Calculated properties

We ran r²SCAN on the (110) surface of ScZrNi2 (Fm-3m) (11.1 Å film) and found that its work function is 3.59 eV. We ran r2SCAN+D3(BJ) on neutral antisite titanium on the molybdenum sublattice (TiMo) (8-fold site) in TiTaMo2 (P4mm) (32-atom cell, from the pure elements) (remark: doubtful: it includes the strain energy of another functional's geometry) and found that its ΔE_f is 0.14 eV.